Relaxed structures from a DFT study of the gas-phase oxidative addition NbCp(CO)3 + CH3CH2I → Nb(C2H5)CpI(CO)3

They can include metastable forms and fragments. Learned potentials proposed many of the starting structures.

A free molecule (10 C, 10 H, 1 I, 1 Nb and 3 O atoms, singlet), relaxed in ωB97X-D3(BJ):
25
pbc="F F F"
Nb 0.033 0.304 -0.651
C -1.572 -1.064 0.309
H -1.106 -2.043 0.522
H -2.342 -1.272 -0.448
C -2.26 -0.543 1.572
H -2.867 0.351 1.352
H -2.945 -1.287 2.019
H -1.538 -0.26 2.359
C 2.335 -0.046 -0.693
H 2.909 -0.031 -1.618
C 2.09 1.067 0.169
H 2.436 2.089 0.021
C 1.379 0.582 1.31
H 1.06 1.175 2.166
C 1.191 -0.81 1.163
H 0.669 -1.457 1.863
C 1.764 -1.203 -0.071
H 1.797 -2.221 -0.456
C -0.105 -1.244 -2.17
O -0.193 -2.07 -2.942
C -0.873 1.948 0.441
O -1.321 2.828 1.001
C 0.648 1.711 -2.141
O 1.062 2.449 -2.907
I -2.252 1.047 -2.169

The reactants' complex (10 C, 10 H, 1 I, 1 Nb and 3 O atoms, singlet), relaxed in ωB97X-D3(BJ):
25
pbc="F F F"
Nb 0.483 0.096 -0.961
C 2.233 -1.282 -0.039
H 2.404 -2.303 -0.378
C 2.802 -0.1 -0.598
H 3.496 -0.058 -1.437
C 2.348 1.012 0.173
H 2.627 2.054 0.022
C 1.507 0.517 1.21
H 1.019 1.113 1.98
C 1.44 -0.892 1.075
H 0.863 -1.564 1.71
C 0.778 1.483 -2.446
O 0.942 2.258 -3.282
C -1.036 1.485 -0.794
O -1.862 2.283 -0.671
C 0.329 -0.905 -2.766
O 0.317 -1.452 -3.779
C -2.308 -0.185 2.098
H -1.462 0.476 1.858
H -3.003 0.372 2.747
H -1.926 -1.049 2.663
C -3.026 -0.62 0.837
H -3.431 0.226 0.269
H -3.828 -1.346 1.026
I -1.706 -1.617 -0.516

A free molecule (10 C, 10 H, 1 I, 1 Nb and 3 O atoms, singlet), relaxed in ωB97X-D3(BJ):
25
pbc="F F F"
Nb 0.085 -0.272 0.151
C -1.705 0.229 -1.315
H -2.402 -0.597 -1.111
H -1.421 0.129 -2.375
C -2.457 1.548 -1.13
H -1.806 2.429 -1.266
H -3.276 1.639 -1.864
H -2.918 1.613 -0.131
C 1.289 -1.262 2.052
H 0.758 -1.775 2.85
C 1.741 -1.85 0.847
H 1.682 -2.91 0.604
C 2.343 -0.829 0.043
H 2.861 -0.98 -0.902
C 2.23 0.402 0.761
H 2.651 1.361 0.464
C 1.571 0.121 2.002
H 1.361 0.836 2.796
C -0.259 -2 -1.105
O -0.478 -2.878 -1.787
C -0.587 1.583 1.08
O -0.917 2.536 1.593
C 0.698 0.802 -1.516
O 1.031 1.407 -2.429
I -2.076 -1.282 1.687
